PET-OMAD-S (machine-learned potential) run on Ag3Bi [Pm-3m] finished: volume = 19.6 Å³ per atom